Calculations on La2Co2Ga2C (C2/m) with r2SCAN meta-GGA yield an orbital-resolved DOS at E_F for La 5d (eV⁻¹ per La atom) of 0.48, an orbital-resolved DOS at E_F for La 4f (eV⁻¹ per La atom) of 0.066, an orbital-resolved DOS at E_F for Co 3d (eV⁻¹ per Co atom) of 0.54, an orbital-resolved DOS at E_F for Ga 4s (eV⁻¹ per Ga atom) of 0.028, an orbital-resolved DOS at E_F for Ga 4p (eV⁻¹ per Ga atom) of 0.34 and an orbital-resolved DOS at E_F for C 2p (eV⁻¹ per C atom) of 0.16.

Calculations on Ti2MnRh (P4/mmm) with r2SCAN meta-GGA yield a heat of formation of -0.6 eV per atom.